Within DD-PBE0 on HSE06 geometries, a substitutional Mg impurity at the Si site complexed with a substitutional Ga impurity at the Si site (Mg_Si–Ga_Si) in 4H-silicon carbide (4H polytype, charge -1, spin 1, on the hexagonal site of Si and the quasi-cubic site of Si, about C1 symmetry, nucleus: Si with 4 C at 1.85 to 1.89 Å, 5.02 Å from the atom with the most spin) (remark: the ground state is unsure; the isotropic part lacks core polarization) is found to have a ²⁹Si isotropic hyperfine coupling constant of 12.4 MHz and a silicon-29 dipolar hyperfine coupling constant (A∥ − A_iso)/2 of 0.18 MHz.